First-principles data

According to DFT-HSE06, vacancy-assisted diffusion of substitutional F on O sites in tetragonal ZrO₂ (q=+3) (remark: The guest and the vacancy have formal charges of one sign, so they may repel, and be kept together only by the definition; this method missed its lab check) has a migration barrier (within the (0 0 1) plane) of 0.58 eV.
At the r2SCAN with HSE06 band edges level, a Ce-for-Sr substitution in tetragonal HfSrO₃ (optimal growth conditions for forming the defect) (remark: The perfect crystal gains by a distortion that a defect or a carrier set off in another calculation, so it is probably unstable at 0 K, and these numbers are for the undistorted form) shows a formation energy with Fermi level at valence band top (charge +2) of -6.52 eV, a formation energy with Fermi level at valence band top (charge +1) of -4.26 eV, a formation energy with Fermi level at valence band top (charge 0) of 1.02 eV, a formation energy with Fermi level at valence band top (charge -2) of 13.40 eV and a formation energy with Fermi level at valence band top (charge -3) of 18.89 eV.
According to PBE0, Sb on Ge's site next to a vacancy of Ge in rutile GeO2 (P42/mnm) (remark: v_Ge(-4) may not be converged; v_Ge can rearrange into a lower defect) has a binding energy (positive if they attract) (Sb_Ge(+1) + v_Ge(-4) → Sb_Ge–v_Ge(-3)) of 1.86 eV.
At the DFT-r2SCAN level, a random solid solution of InGdO₃ (Ia-3) shows a mixing energy of 44.2 meV/atom, an interaction parameter of 0.442 eV per shared site, a net spin moment of 0.00 μB/atom, a density of 7.37 g/cm³ and a volume above Vegard's law of 0.3 %.
At the DFT-r2SCAN level, a (121)-oriented ordered Ba₀.₈Sr₀.₂F₂ surface (I4/m) (top layer F, then 4 F) shows an outer atoms move out from slab middle (F) of -0.14 Å.
According to DFT-HSE06, Zn on La's site in LaZn3As3 (Pnma) has a transition level above valence band (0/-1) of 0.00 eV and a transition level below conduction band (0/-1) of 0.44 eV.
At the DFT-HSE06 level, a complex of a Ga monovacancy and an Al-for-Ga substitution in beta-Ga₂O₃ (remark: Al_Ga–v_Ga can rearrange into a lower defect) shows a transition level above valence band (0/-1) of 1.27 eV and a transition level below conduction band (0/-1) of 2.91 eV.
At the r2SCAN with HSE06 band edges level, an O monovacancy in GaSr₂BaO₄F (I4/mcm) (remark: further charges may be stable) shows a unpaired electrons (charge +2) of 0.00, a unpaired electrons (charge +1) of 1 and a unpaired electrons (charge 0) of 0.00.